{"formula": "tetragonal CaZn2MnF8", "sg": "I-4, tetragonal", "xc": "r2SCAN+U", "3d orbital population per Zn atom (occupied states)": 9.9, "mean energy of the filled zinc 3d states measured from the valence band edge [eV]": -3.89, "3d orbital population per Mn atom (occupied states)": 5.1, "mean energy of the filled manganese 3d states measured from the valence band edge [eV]": -1.04, "2p orbital population per F atom (occupied states)": 5.8, "mean energy of the filled fluorine 2p states measured from the valence band edge [eV]": -3.40}
{"formula": "orthorhombic K3Al2(AsO4)3", "sg": "Pna21, orthorhombic", "xc": "r2SCAN meta-GGA", "3p orbital population per K atom (occupied states)": 6.0, "mean energy of the filled potassium 3p states measured from the valence band edge [eV]": -11.08, "3p orbital population per Al atom (occupied states)": 0.7, "mean energy of the filled aluminum 3p states measured from the valence band edge [eV]": -4.17, "4s orbital population per As atom (occupied states)": 0.5, "mean energy of the filled arsenic 4s states measured from the valence band edge [eV]": -8.62}
{"formula": "orthorhombic CdAl4S7", "sg": "Pmn21, orthorhombic", "xc": "r2SCAN+rVV10", "4d orbital population per Cd atom (occupied states)": 10, "mean energy of the filled cadmium 4d states measured from the valence band edge [eV]": -7.98, "3p orbital population per Al atom (occupied states)": 1.6, "3p orbital population per S atom (occupied states)": 4.8, "mean energy of the filled sulfur 3p states measured from the valence band edge [eV]": -2.15}
{"formula": "rhombohedral Hf2BBi", "sg": "R-3m, rhombohedral", "xc": "r2SCAN meta-GGA", "6p orbital population per Bi atom (occupied states)": 3.5, "centre of gravity of the occupied Bi 6p states with respect to the Fermi energy [eV]": -3.38}
{"formula": "monoclinic Li4P2O7", "sg": "P21/c, monoclinic", "xc": "r2SCAN meta-GGA", "3p orbital population per P atom (occupied states)": 1.1, "mean energy of the filled phosphorus 3p states measured from the valence band edge [eV]": -4.66, "2p orbital population per O atom (occupied states)": 5.1, "mean energy of the filled oxygen 2p states measured from the valence band edge [eV]": -2.33}
{"formula": "hexagonal LaAgAs", "sg": "P63/mmc, hexagonal", "xc": "r2SCAN meta-GGA", "4s orbital population per As atom (occupied states)": 1.6, "centre of gravity of the occupied As 4s states with respect to the Fermi energy [eV]": -11.72, "4p orbital population per As atom (occupied states)": 3.9, "centre of gravity of the occupied As 4p states with respect to the Fermi energy [eV]": -3.38}
{"formula": "triclinic Bi4CoFe3O12", "sg": "P1, triclinic", "xc": "r2SCAN+U", "3d orbital population per Fe atom (occupied states)": 5.7, "mean energy of the filled iron 3d states measured from the valence band edge [eV]": -5.57, "2p orbital population per O atom (occupied states)": 5.1, "mean energy of the filled oxygen 2p states measured from the valence band edge [eV]": -2.73}
{"formula": "orthorhombic VAl", "sg": "Cmmm, orthorhombic", "xc": "r2SCAN meta-GGA", "3d orbital population per V atom (occupied states)": 4.0, "centre of gravity of the occupied V 3d states with respect to the Fermi energy [eV]": -1.92, "3p orbital population per Al atom (occupied states)": 2.4, "centre of gravity of the occupied Al 3p states with respect to the Fermi energy [eV]": -3.84}